Formula & Space group & Case & Theory & Remark & Mass-weighted atomic displacement between the relaxed +5 and +4 charge states [amu^½ Å] & ΔR_max between charge states +5 and +4 [Å] \\
\hline
alpha-aluminum oxide & R-3c & Mo_{i} center, μ_tot(q = +5) = 1 μB, μ_tot(q = +4) = 2 μB & hybrid DFT (HSE06) & the same atoms are lower as another defect; an unsure charge correction & 0.98 & 0.09 \\